tantalum boride (Ta8B11) [Cmcm]
functional: r2SCAN meta-GGA
E_f: -0.8 eV/atom

(10-14)-oriented Y2SiTe surface [R-3m]
functional: r2SCAN+rVV10
surface energy per unit area: 0.8 J m-2

hafnium zirconium nitride (Hf3ZrN4) [P-6m2]
functional: r2SCAN meta-GGA
incompressibility: 268 GPa

(023)-oriented K2TeS3 surface [P21/c]
functional: r2SCAN+rVV10
surface energy per unit area: 0.2 J m-2

bcc Mo, Pt as a dilute alloying solute
functional: r2SCAN meta-GGA
solution energy of Pt on the Mo site: 0.35 eV
ΔH_sol(Pt on Mo site) at saturation: 1.05 eV
relaxation volume of Pt on the Mo site: -0.3 Å3

indium gallium vanadium nitride (In7Ga24VN32) [P-43m]
functional: r2SCAN meta-GGA
crystallographic density D_x: 6.30 g cm⁻³
signed distance to the hull of all other phases (positive above): 71 meV atom⁻¹
cohesive energy: 4.28 eV/atom
Fermi-level density of states: 0.03 per eV per atom

barium terbium silver sulfide (BaTbAgS3) [C2/m]
functional: HSE06 hybrid DFT
remark: without spin-orbit coupling
valence band complexity factor N_v*K* from HSE06: 2.1
minimum effective mass of holes over all directions at the HSE06 level: 0.36 m_e
largest principal hole effective mass (HSE06): 13.69 m_e
minimum same-k energy spacing between the topmost valence band and the next near the valence band maximum in HSE06: 0.46 eV
assured hole Fermi surface complexity factor (HSE06): 2.1
assured valence-band density of states effective mass at the HSE06 level: 1.17 m_e

intermetallic BaPtBi [Pnma]
functional: r2SCAN+rVV10
net magnetization: 0.0 μB/atom

grossite (CaAl4O7)
functional: r2SCAN meta-GGA
energy of the self-trapped hole level above the valence band maximum: 2.52 eV
E_ST(h⁺): 0.94 eV

bismuth iridium oxide (BiIr2O6) [P-31m]
functional: r2SCAN+rVV10
shear modulus G: 59 GPa
modulus of elasticity: 156 GPa

palladium silver antimonide (Pd5Ag2Sb) [I4/mmm]
functional: r2SCAN meta-GGA
incompressibility: 149 GPa

(102)-oriented intermetallic Lu2RhHg surface [P4/mmm]
functional: r2SCAN meta-GGA
work function: 3.6 eV